Calculated properties

originally adsorbate-free β-Si3N4(10-10) with 4.5 × 10¹⁴ N atoms/cm² each replaced by 3 Br, 1.32 nm² surface cell by r²SCAN+rVV10 (remark: a rebuilt layer, which a real surface needn't reach) => mean Bader charge before the modification, lifted surface Si bonded to 2 Br of the added atoms 3.14 e, post-modification mean Bader charge, lifted surface Si bonded to 2 added Br 2.99 e, average pre-modification Si–N bond distance over the unbroken backbonds of lifted surface Si coordinated to 2 added Br 1.728 Å, average post-modification Si–N bond distance over the unbroken backbonds of lifted surface Si coordinated to 2 added Br 1.747 Å
hydroxyl-terminated MgO(111) slab with 13.1 bridging OH per nm², modified by substituting F for 9.8 OH per nm², 0.92 nm² surface cell by r²SCAN+rVV10 => mean QTAIM (Bader) atomic charge in the starting surface, surface Mg subsequently bonded to 2 added F 1.75 e, ⟨q_Bader⟩ after modification, surface Mg coordinated by 2 added F 1.76 e, average backbond length to O before the modification for surface Mg bound to 2 of the added F (intact backbonds only) 2.080 Å, mean Mg–O back-bond length after modification, intact back bonds of surface Mg bonded to 2 added F 2.078 Å
GaN(0001) at 3 F per 4 top-layer Ga, in which 5.7 N atoms per nm² have each been replaced by 3 F, 1.05 nm² surface cell by r²SCAN+rVV10 (remark: a rebuilt layer, which a real surface needn't reach; the polar slab has an unscreened field) => mean QTAIM (Bader) atomic charge in the starting surface, surface Ga subsequently bonded to 1 added F 1.71 e, ⟨q_Bader⟩ after modification, surface Ga coordinated by 1 added F 1.80 e, mean bond length before surface modification of the Ga–F and Ga–N backbonds that stay unbroken (surface Ga that binds 1 of the added F atoms) 1.944 Å, mean interatomic distance along the retained back-bonds between surface Ga bound to 1 newly introduced F and its F and N neighbours, following modification 1.912 Å
initially bare tetragonal SrTiO3(001), TiO2-ended, after replacing 14.9 O per nm² by S, 1.21 nm² cell by r²SCAN+rVV10 (remark: a rebuilt layer, which a real surface needn't reach) => mean QTAIM (Bader) atomic charge in the starting surface, surface Ti subsequently bonded to 1 added S 2.34 e, ⟨q_Bader⟩ after modification, surface Ti coordinated by 1 added S 2.26 e, average backbond length to O before the modification for surface Ti bound to 1 of the added S (intact backbonds only) 1.956 Å, mean Ti–O back-bond length after modification, intact back bonds of surface Ti bonded to 1 added S 1.970 Å
initially clean InP(110) after adsorption of 2.7 Cl atoms per nm², 1.47 nm² surface cell by r²SCAN+rVV10 (remark: a rebuilt layer, which a real surface needn't reach) => mean Bader charge before the modification, lifted surface In bonded to 2 Cl of the added atoms 0.87 e, post-modification mean Bader charge, lifted surface In bonded to 2 added Cl 1.26 e, average pre-modification In–P bond distance over the unbroken backbonds of lifted surface In coordinated to 2 added Cl 2.509 Å, average post-modification In–P bond distance over the unbroken backbonds of lifted surface In coordinated to 2 added Cl 2.585 Å
bare Rh(111) following nitrogen adsorption, 4.0 × 10¹⁴ cm⁻² N added, 0.75 nm² surface cell by r²SCAN+rVV10 (remark: its electronic state is in doubt; r2SCAN+rVV10's magnetism here may be an artefact) => mean QTAIM (Bader) atomic charge in the starting surface, surface Rh subsequently bonded to 1 added N -0.05 e, ⟨q_Bader⟩ after modification, surface Rh coordinated by 1 added N 0.21 e, mean Rh–Rh back-bond length before modification, for back bonds that stay intact, surface Rh bonded to 1 of the added N 2.668 Å, ⟨d(Rh–Rh)⟩ of the intact back bonds after modification for surface Rh bonded to 1 of the added N atoms 2.699 Å
bare Ru(0001) following iodine adsorption, 5.3 × 10¹⁴ cm⁻² I added, 0.76 nm² surface cell by r²SCAN+rVV10 => mean QTAIM (Bader) atomic charge in the starting surface, surface Ru subsequently bonded to 1 added I -0.06 e, ⟨q_Bader⟩ after modification, surface Ru coordinated by 1 added I 0.04 e, mean Ru–Ru back-bond length before modification, for back bonds that stay intact, surface Ru bonded to 1 of the added I 2.656 Å, ⟨d(Ru–Ru)⟩ of the intact back bonds after modification for surface Ru bonded to 1 of the added I atoms 2.653 Å
Ge(100)-(2×1), with one OH and one H on each dimer, and every OH on the same side of the row, after replacing 3.1 OH per nm² by F, 1.28 nm² cell by r²SCAN+rVV10 => mean QTAIM (Bader) atomic charge in the starting surface, surface Ge subsequently bonded to 1 added F 0.48 e, ⟨q_Bader⟩ after modification, surface Ge coordinated by 1 added F 0.68 e, mean Ge–Ge back-bond length before modification, for back bonds that stay intact, surface Ge bonded to 1 of the added F 2.469 Å, ⟨d(Ge–Ge)⟩ of the intact back bonds after modification for surface Ge bonded to 1 of the added F atoms 2.467 Å
initially bare GaAs(110), after adsorbing 3.0 F per nm², 1.35 nm² cell by r²SCAN+rVV10 (remark: a rebuilt layer, which a real surface needn't reach) => mean QTAIM (Bader) atomic charge in the starting surface, surface Ga subsequently bonded to 1 added F 0.70 e, ⟨q_Bader⟩ after modification, surface Ga coordinated by 1 added F 1.00 e, average backbond length to As before the modification for surface Ga bound to 1 of the added F (intact backbonds only) 2.438 Å, mean Ga–As back-bond length after modification, intact back bonds of surface Ga bonded to 1 added F 2.439 Å
bare Ta(110) following chlorine adsorption, 19.6 × 10¹⁴ cm⁻² Cl added, 0.92 nm² surface cell by r²SCAN+rVV10 (remark: a rebuilt layer, which a real surface needn't reach) => mean Bader charge before the modification, lifted surface Ta bonded to 6 Cl of the added atoms -0.12 e, post-modification mean Bader charge, lifted surface Ta bonded to 6 added Cl 2.51 e
4H-SiC(11-20) with 7.5 HF nm⁻² adsorbed on the initially clean surface, 1.07 nm² surface cell by r²SCAN+rVV10 => mean QTAIM (Bader) atomic charge in the starting surface, surface Si subsequently bonded to 1 added F 2.75 e, ⟨q_Bader⟩ after modification, surface Si coordinated by 1 added F 3.05 e, average backbond length to C before the modification for surface Si bound to 1 of the added F (intact backbonds only) 1.792 Å, mean Si–C back-bond length after modification, intact back bonds of surface Si bonded to 1 added F 1.855 Å
α-Al2O3(1-102) following HF adsorption on the bare surface to θ = 12.3 nm⁻², 1.22 nm² surface cell by r²SCAN+rVV10 (remark: a rebuilt layer, which a real surface needn't reach) => mean QTAIM (Bader) atomic charge in the starting surface, surface O subsequently bonded to 1 added H -1.71 e, ⟨q_Bader⟩ after modification, surface O coordinated by 1 added H -1.52 e, average backbond length to Al before the modification for surface O bound to 1 of the added H (intact backbonds only) 1.879 Å, mean O–Al back-bond length after modification, intact back bonds of surface O bonded to 1 added H 1.961 Å
asymmetric-dimer Si0.5Ge0.5(100)-p(2×2) dosed from the pristine state to 8.2 adsorbed Br per nm², 1.23 nm² surface cell by r²SCAN+rVV10 (remark: a rebuilt layer, which a real surface needn't reach; one random arrangement of the alloy) => mean Bader charge before the modification, lifted surface Si bonded to 2 Br of the added atoms 0.12 e, post-modification mean Bader charge, lifted surface Si bonded to 2 added Br 1.39 e
α-quartz SiO2(0001) with 9.7 F per nm², after adsorption of 1.4 HF per nm², 1.44 nm² surface cell by r²SCAN+rVV10 (remark: a rebuilt layer, which a real surface needn't reach) => mean Bader charge before the modification, lifted surface O bonded to 2 H of the added atoms -1.68 e, post-modification mean Bader charge, lifted surface O bonded to 2 added H -1.16 e